DFT results

When NaCdP [F-43m, no. 216] is calculated with GGA-PBEsol, the incompressibility is 51 GPa.

We ran OFR2 on TaWN2 [Pmc21, no. 26] (using the TaNbN2 cell parameters) and found that its calculated band gap is 0.00 eV.

When In2GaP2As [Cm, no. 8] (using the In2GaP2Sb cell parameters) is calculated with r²SCAN, the avg. NN distance rNN is 2.511 angstrom and the mean As-site bond distance (CN = 4) is 2.638 angstrom.

When Zr4RuCu [Cmmm, no. 65] (-1% biaxial strain parallel to (100)) is calculated with HISS, the atomic volume is 19.0 Å³/atom.

We ran r²SCAN on SnGeSi6 [Pm] (+1.5% shear strain between [100] and [001]) and found that its min. optical phonon freq. at Γ (imag. as negative) is 54.45 cm^-1.

When CaMg5Se6 [C2/m, no. 12] (at 8 GPa) is calculated with GGA-PBEsol, the min. optical phonon freq. at Γ (imag. as negative) is 104.6 cm^-1, the orientationally averaged electronic relative permittivity εr,∞ is 6.635 and the isotropically averaged refractive index n(λ → ∞) is 2.576.

When MgHfZn2 [Fm-3m, no. 225] is calculated with HSE, the incompressibility is 86 GPa.

We ran HSE on HfFeNiSi2 [I-4m2, no. 119] ([001] axis strained uniaxially by -1.6%) and found that its calculated band gap is 0.00 eV.

When ordered Ga0.2In0.8As [Cm, no. 8] is calculated with HSE, the calculated Eg^dir is 0.504 eV. Measurements on Ga0.2In0.8As (alloy, F-43m) find a band gap of 0.51 eV (film, 300 K, direct, epitaxial single crystal on (100) GaAs, n = 1e17 to 1e18 cm-3, electroreflectance).

We ran HSE on ordered Hg0.6Zn0.4Te [I-4m2, no. 119] ([001] axis strained uniaxially by -1.2%) and found that its calculated Eg^dir is 0.687 eV, its total energy per atom referenced to zero strain is 0.459 meV atom⁻¹ and its stress along the uniaxial loading direction (positive for tension) is -0.370 GPa.

When NbPdGe [I4mm] is calculated with r²SCAN+SOC, the atomic volume is 15.8 Å³/atom.

We ran GGA-PBEsol on Mg4SnSe2Te3 [R3m, no. 160] (remark: without LO-TO splitting) and found that its highest optical phonon frequency at Γ is 286 cm^-1.